Computed values

KTlPb2Br6 [R3] was studied in sX-LDA, where its theoretical E_gap equals 2.88 eV.
Within LDA, LiCo2Si [Fm-3m] is found to have a mean atomic volume of 9.7 Å3/atom.
ZrCr2B4 [Immm] was studied in MACE-MPA-0 (machine-learned potential) (remark: without LO-TO splitting), where its highest-frequency Γ mode without LO–TO splitting equals 827 cm-1.
MgSnS3 [R-3] was studied in PET-OMat-S (machine-learned potential) (remark: doubtful: it includes the strain energy of another functional's geometry), where its heat of formation equals -0.74 eV atom⁻¹.